When P_Si–H complex near the SiO<sub>2</sub>/Si(001) interface (model 3) (3.4 Å on the silicon side of interface no. 1) is calculated with hybrid DFT (HSE06) (remark: one site in one model; this method missed its lab check), the Fermi energy relative to the Si VBM at which charge states +2 and 0 are equally stable is 0.26 eV.